Simulation summary

SnHg3Se2Br6 [No. 12]
functional: r2SCAN meta-GGA
electron effective mass m*: 0.58 m_e

InSiTe3, 2D sheet
functional: DFT (PBEsol)
electron effective mass m*: 0.30 m_e

CdRb2CsF5 [No. 71]
functional: GLLB-SC
electron effective mass m*: 0.68 m_e

ZnMg5Se3Te3 [No. 156], +1.5% biaxial strain in the (11-20) plane, other dimensions held
functional: HSE06 hybrid DFT
electron effective mass m*: 0.19 m_e

HgMg3TeSe3 [No. 44]
functional: r2SCAN meta-GGA
electron effective mass m*: 0.18 m_e

Al4AgLi3O8 [No. 166]
functional: r²SCAN+D4
electron effective mass m*: 0.70 m_e

Be2Cd3STe4 [No. 8], +4.5% shear strain between [010] and [100]
functional: r2SCAN meta-GGA
electron effective mass m*: 0.17 m_e

SnIBr2 [No. 12]
functional: HSE06+D3
electron effective mass m*: 0.91 m_e

S [P3221], +3% biaxial strain in the (11-20) plane
functional: r²SCAN+D3(BJ)
remark: doubtful
electron effective mass m*: 0.57 m_e

AuAgRb8Br6 [No. 71], on the lattice of Cs8AgAuBr6
functional: r2SCAN meta-GGA
electron effective mass m*: 0.61 m_e

SiIBr2 [No. 12], on the lattice of GeIBr2
functional: rev-vdW-DF2
remark: doubtful
electron effective mass m*: 1.10 m_e

C6H18I2N2Pd [C2/m]
functional: rVV10
remark: doubtful
electron effective mass m*: 0.48 m_e

GeSb4S7 [No. 164]
functional: rev-vdW-DF2
electron effective mass m*: 0.20 m_e

AlGa6AsSb6 [No. 44]
functional: r2SCAN meta-GGA
electron effective mass m*: 0.04 m_e

C6H6AlIO2 [No. 2]
functional: rVV10
remark: doubtful
electron effective mass m*: 3.17 m_e

C6H10Cl4N4Pt [No. 2], at 2 GPa
functional: MS0
electron effective mass m*: 2.53 m_e

AgRaSF [No. 129]
functional: DFT (PBEsol)
electron effective mass m*: 0.26 m_e

Al3Ga2AsSb4 [No. 8], -2% uniaxial strain along [010]
functional: HLE17
electron effective mass m*: 0.06 m_e

ordered Mg0.8Zn0.2Se [No. 166]
functional: DFT (PBEsol)
electron effective mass m*: 0.28 m_e

Sr3BaO3 [No. 44], -1% biaxial strain in the (001) plane
functional: BEEF-vdW
remark: doubtful
electron effective mass m*: 0.38 m_e

Ti2Ba3O7 [No. 44]
functional: DFT (PBEsol)
remark: doubtful
electron effective mass m*: 0.86 m_e

SrSnS2 [Amm2]
functional: TASK
electron effective mass m*: 0.19 m_e

CSe2 [Pa-3], at 0.5 GPa
functional: HSEsol
electron effective mass m*: 1.46 m_e

Al6Se5S [No. 156], +3% biaxial strain in the (0001) plane, other dimensions held
functional: EV93
electron effective mass m*: 0.57 m_e